Q: What does AM05 give for CGe2Si5 in I-42m?
A: The enthalpy of formation is 0.1 eV per atom.

Task: estimate the PET-OMat-S (machine-learned potential) result for Al₄Ga₃InAs₈ in R3m.
Answer: enthalpy of formation -0.4 eV per atom